First-principles data

formula; theory; remark; shortest Cl-Zn interatomic distance [Å]
γ-zinc dichloride; rev-vdW-DF2; has imaginary modes; 2.296